DFT results

1. Ba2FeNbO6 (space group Amm2): CHGNet 0.3.0 (machine-learned potential) lowest ω_opt(Γ) (< 0 if imaginary) 73.20 cm⁻¹